First-principles data

Formula, Space group, Method, Reciprocal of the direction-averaged inverse hole effective mass [m_e]
ScYSi2O7, C2, PBEsol, 2.348